Computed values

Compound & Case & Theory & Remark & Gain of s electrons in the atom's sphere (relative to the same atom without the defect) \\
\hline
gallium zinc oxide (amorphous, 1 Ga per 1 Zn) & Ga atom (with a share of the trapped electrons; neighbours O at 1.85, 1.87 and 1.89 Å; nearest metal Ga at 2.46 Å; 1.64 Å from the defect) at an O vacancy with one H 2.2 Å away (charge -1; as H on metal; the missing O was bonded to 2 Ga and 2 Zn; the metals nearest to the vacant site are Ga at 1.4 Å, Ga at 1.6 Å, Zn at 2.1 Å, Zn at 2.6 Å and Zn at 2.7 Å) & DFT-r2SCAN & a learned potential made the glass; metals trap two of the electrons & 0.08 \\
amorphous phase of In-Ga-Zn-O with 4:1:1 cation stoichiometry & Ga atom (with a share of the trapped electrons; neighbours O at 1.86, 1.88 and 2.00 Å; nearest metal Zn at 2.44 Å; 4.07 Å from the defect) at interstitial H (charge -1; as a hydroxyl; nearest metals Zn at 2.4 Å, In at 2.7 Å, In at 3.1 Å, Ga at 3.1 Å and Ga at 3.2 Å) & DFT-r2SCAN & a learned potential made the glass; it may ionize in a larger cell; metals trap two of the electrons, and in HSE06 such forms are almost never as stable as charge +1; includes a lasting rearrangement of the glass & 0.15 \\
amorphous In-Ga-Zn oxide (In:Ga:Zn = 3:1:1) & Ga atom (with a share of the trapped electrons; neighbours O at 1.87, 1.94 and 2.11 Å; nearest metal Zn at 2.33 Å; 1.09 Å from the defect) at an O vacancy with one H 3.9 Å away (charge -1; as H on metal; the missing O was bonded to 2 In and 1 Zn; the metals nearest to the vacant site are Ga at 1.1 Å, Zn at 1.8 Å, Zn at 2.0 Å, In at 3.3 Å and Zn at 3.4 Å) & DFT-r2SCAN & a learned potential made the glass; it may ionize in a larger cell; metals trap two of the electrons, and in HSE06 such forms are almost never as stable as charge +1 & 0.13 \\
amorphous In-Zn oxide (In:Zn = 2:1) & In atom (with a share of the trapped electrons; neighbours O at 2.13, 2.27, 2.28, 2.34 and 2.43 Å; nearest metal In at 2.88 Å; 1.66 Å from the defect) at an O vacancy (charge 0; the missing O was bonded to 3 In; nearest metals In at 1.3 Å, In at 1.7 Å, In at 3.4 Å, Zn at 3.5 Å and In at 3.5 Å) & DFT-r2SCAN & a learned potential made the glass; the structure isn't a minimum in HSE06; it may ionize in a larger cell; includes a lasting rearrangement of the glass & 0.08 \\